## NaTaO2 in P-6m2, no. 187, temperature: 300
DFT-r2SCAN results
r2SCAN-BTE orientationally averaged lattice thermal conductivity at 300 K in the isotopically pure limit: 40.42 W/m·K
four-phonon scattering fraction for heat-carrying modes at 300 K from the Boltzmann transport equation with r2SCAN: 6.0 %
Λ_50 at 300 K (phonon BTE, r2SCAN): 61.5 nm

## Al8Si15As9 in P-4m2, no. 115, temperature: 300
DFT-r2SCAN results
remark: without scattering by electrons
r2SCAN-BTE orientationally averaged lattice thermal conductivity at 300 K in the isotopically pure limit: 33.88 W/m·K

## BeSi4S9 in P4_2/mnm, no. 136, temperature: 300
DFT-r2SCAN results
r2SCAN-BTE orientationally averaged lattice thermal conductivity at 300 K in the isotopically pure limit: 4.83 W/m·K
four-phonon scattering fraction for heat-carrying modes at 300 K from the Boltzmann transport equation with r2SCAN: 10.5 %
Λ_50 at 300 K (phonon BTE, r2SCAN): 41.4 nm

## ZnAl3ON3 in P3m1, no. 156, temperature: 300, grain: 20
DFT-r2SCAN results
r2SCAN-BTE orientationally averaged lattice thermal conductivity at 300 K in the isotopically pure limit: 68.98 W/m·K
four-phonon scattering fraction for heat-carrying modes at 300 K from the Boltzmann transport equation with r2SCAN: 4.0 %
Λ_50 at 300 K (phonon BTE, r2SCAN): 124.4 nm

## delafossite copper gallium oxide in R-3m, no. 166, temperature: 300
DFT-r2SCAN results
r2SCAN-BTE orientationally averaged lattice thermal conductivity at 300 K in the isotopically pure limit: 30.75 W/m·K
four-phonon scattering fraction for heat-carrying modes at 300 K from the Boltzmann transport equation with r2SCAN: 14.2 %
Λ_50 at 300 K (phonon BTE, r2SCAN): 125.9 nm

## Be9O6N2 in P6_3/mmc, no. 194, temperature: 300, grain: 20
DFT-r2SCAN results
r2SCAN-BTE orientationally averaged lattice thermal conductivity at 300 K in the isotopically pure limit: 114.38 W/m·K
four-phonon scattering fraction for heat-carrying modes at 300 K from the Boltzmann transport equation with r2SCAN: 4.3 %
Λ_50 at 300 K (phonon BTE, r2SCAN): 53.4 nm

## SmHfZr4GeNbO16 in P222_1, no. 17, temperature: 300
DFT-r2SCAN results
r2SCAN-BTE orientationally averaged lattice thermal conductivity at 300 K in the isotopically pure limit: 1.55 W/m·K
four-phonon scattering fraction for heat-carrying modes at 300 K from the Boltzmann transport equation with r2SCAN: 13.1 %
Λ_50 at 300 K (phonon BTE, r2SCAN): 2.4 nm

## PtSn3Se4S4 in P-3m1, temperature: 300
r²SCAN+rVV10 results
r2SCAN-BTE orientationally averaged lattice thermal conductivity at 300 K in the isotopically pure limit: 13.03 W/m·K
four-phonon scattering fraction for heat-carrying modes at 300 K from the Boltzmann transport equation with r2SCAN: 4.1 %
Λ_50 at 300 K (phonon BTE, r2SCAN): 70.7 nm

## InP8N14 in Pmm2, no. 25, temperature: 300
DFT-r2SCAN results
r2SCAN-BTE orientationally averaged lattice thermal conductivity at 300 K in the isotopically pure limit: 23.07 W/m·K
four-phonon scattering fraction for heat-carrying modes at 300 K from the Boltzmann transport equation with r2SCAN: 4.6 %
Λ_50 at 300 K (phonon BTE, r2SCAN): 333.5 nm

## Mo2AsTe4 in R-3m, no. 166, temperature: 300
r²SCAN+rVV10 results
r2SCAN-BTE orientationally averaged lattice thermal conductivity at 300 K in the isotopically pure limit: 19.96 W/m·K
four-phonon scattering fraction for heat-carrying modes at 300 K from the Boltzmann transport equation with r2SCAN: 5.3 %
Λ_50 at 300 K (phonon BTE, r2SCAN): 102.7 nm

## Zn2GeS2 in Imm2, no. 44, temperature: 300
DFT-r2SCAN results
r2SCAN-BTE orientationally averaged lattice thermal conductivity at 300 K in the isotopically pure limit: 17.99 W/m·K
four-phonon scattering fraction for heat-carrying modes at 300 K from the Boltzmann transport equation with r2SCAN: 12.9 %
Λ_50 at 300 K (phonon BTE, r2SCAN): 214.7 nm

## Mg3H2O2 in R-3m, no. 166, temperature: 300
r²SCAN+rVV10 results
r2SCAN-BTE orientationally averaged lattice thermal conductivity at 300 K in the isotopically pure limit: 20.99 W/m·K
four-phonon scattering fraction for heat-carrying modes at 300 K from the Boltzmann transport equation with r2SCAN: 5.0 %
Λ_50 at 300 K (phonon BTE, r2SCAN): 20.5 nm

## W5Se4S6 in R3m, no. 160, temperature: 300
r²SCAN+D4 results
r2SCAN-BTE orientationally averaged lattice thermal conductivity at 300 K in the isotopically pure limit: 123.91 W/m·K
four-phonon scattering fraction for heat-carrying modes at 300 K from the Boltzmann transport equation with r2SCAN: 5.0 %
Λ_50 at 300 K (phonon BTE, r2SCAN): 293.2 nm

## Be2GeTe3 in R3m, no. 160, temperature: 300
r²SCAN+rVV10 results
r2SCAN-BTE orientationally averaged lattice thermal conductivity at 300 K in the isotopically pure limit: 6.64 W/m·K
four-phonon scattering fraction for heat-carrying modes at 300 K from the Boltzmann transport equation with r2SCAN: 14.3 %
Λ_50 at 300 K (phonon BTE, r2SCAN): 27.4 nm

## Cu3TiTa3O11 in C2, no. 5, temperature: 300
DFT-r2SCAN results
r2SCAN-BTE orientationally averaged lattice thermal conductivity at 300 K in the isotopically pure limit: 1.79 W/m·K
four-phonon scattering fraction for heat-carrying modes at 300 K from the Boltzmann transport equation with r2SCAN: 17.9 %
Λ_50 at 300 K (phonon BTE, r2SCAN): 7.4 nm

## YOF in P-4, temperature: 300
DFT-r2SCAN results
r2SCAN-BTE orientationally averaged lattice thermal conductivity at 300 K in the isotopically pure limit: 1.83 W/m·K
four-phonon scattering fraction for heat-carrying modes at 300 K from the Boltzmann transport equation with r2SCAN: 13.6 %
Λ_50 at 300 K (phonon BTE, r2SCAN): 8.9 nm

## WMoS4 in P-3m1, temperature: 300
r²SCAN+rVV10 results
r2SCAN-BTE orientationally averaged lattice thermal conductivity at 300 K in the isotopically pure limit: 138.76 W/m·K
four-phonon scattering fraction for heat-carrying modes at 300 K from the Boltzmann transport equation with r2SCAN: 3.9 %
Λ_50 at 300 K (phonon BTE, r2SCAN): 338.0 nm

## Mg3Zn3Mn2Mo7ON14 in P3m1, no. 156
DFT-r2SCAN results
remark: without scattering by spins
r2SCAN-BTE orientationally averaged lattice thermal conductivity at 300 K in the isotopically pure limit: 20.96 W/m·K

## Zn4W4Mo3N14 in P-6m2, no. 187, temperature: 300
DFT-r2SCAN results
r2SCAN-BTE orientationally averaged lattice thermal conductivity at 300 K in the isotopically pure limit: 19.44 W/m·K
four-phonon scattering fraction for heat-carrying modes at 300 K from the Boltzmann transport equation with r2SCAN: 16.1 %
Λ_50 at 300 K (phonon BTE, r2SCAN): 24.9 nm
relative increase in r²SCAN κ_lat at T = 300 K on removing phonon-isotope scattering: 12.1 %

## Al5RhTe3O18 in Cmm2, no. 35, temperature: 300
DFT-r2SCAN results
r2SCAN-BTE orientationally averaged lattice thermal conductivity at 300 K in the isotopically pure limit: 24.10 W/m·K
four-phonon scattering fraction for heat-carrying modes at 300 K from the Boltzmann transport equation with r2SCAN: 1.9 %
Λ_50 at 300 K (phonon BTE, r2SCAN): 106.5 nm

## RbKHfTaON3 in Pbca, no. 61, temperature: 300
DFT-r2SCAN results
r2SCAN-BTE orientationally averaged lattice thermal conductivity at 300 K in the isotopically pure limit: 0.97 W/m·K
four-phonon scattering fraction for heat-carrying modes at 300 K from the Boltzmann transport equation with r2SCAN: 30.6 %
Λ_50 at 300 K (phonon BTE, r2SCAN): 3.5 nm

## WBSe3 in R3m, no. 160, temperature: 300
r²SCAN+rVV10 results
r2SCAN-BTE orientationally averaged lattice thermal conductivity at 300 K in the isotopically pure limit: 75.69 W/m·K
four-phonon scattering fraction for heat-carrying modes at 300 K from the Boltzmann transport equation with r2SCAN: 3.1 %
Λ_50 at 300 K (phonon BTE, r2SCAN): 161.1 nm

## In2B3Se3 in P-1, no. 2, temperature: 300
DFT-r2SCAN results
r2SCAN-BTE orientationally averaged lattice thermal conductivity at 300 K in the isotopically pure limit: 0.77 W/m·K
four-phonon scattering fraction for heat-carrying modes at 300 K from the Boltzmann transport equation with r2SCAN: 12.7 %
Λ_50 at 300 K (phonon BTE, r2SCAN): 43.6 nm

## CaZnGaSi5As2 in P-3m1, no. 164, temperature: 300
DFT-r2SCAN results
r2SCAN-BTE orientationally averaged lattice thermal conductivity at 300 K in the isotopically pure limit: 13.48 W/m·K
four-phonon scattering fraction for heat-carrying modes at 300 K from the Boltzmann transport equation with r2SCAN: 10.9 %
Λ_50 at 300 K (phonon BTE, r2SCAN): 35.7 nm

## Li4Lu2HfPt9Be38 in Imm2, no. 44, temperature: 300
DFT-r2SCAN results
r2SCAN-BTE orientationally averaged lattice thermal conductivity at 300 K in the isotopically pure limit: 5.86 W/m·K
four-phonon scattering fraction for heat-carrying modes at 300 K from the Boltzmann transport equation with r2SCAN: 4.1 %
Λ_50 at 300 K (phonon BTE, r2SCAN): 96.5 nm

## Lu3O4F in C2/m, no. 12, temperature: 300
DFT-r2SCAN results
r2SCAN-BTE orientationally averaged lattice thermal conductivity at 300 K in the isotopically pure limit: 2.11 W/m·K
four-phonon scattering fraction for heat-carrying modes at 300 K from the Boltzmann transport equation with r2SCAN: 11.9 %
Λ_50 at 300 K (phonon BTE, r2SCAN): 13.0 nm

## Ta9Ir8AuGa2Ge7 in I-4m2, no. 119, temperature: 300
DFT-r2SCAN results
r2SCAN-BTE orientationally averaged lattice thermal conductivity at 300 K in the isotopically pure limit: 23.56 W/m·K
four-phonon scattering fraction for heat-carrying modes at 300 K from the Boltzmann transport equation with r2SCAN: 3.7 %
Λ_50 at 300 K (phonon BTE, r2SCAN): 69.6 nm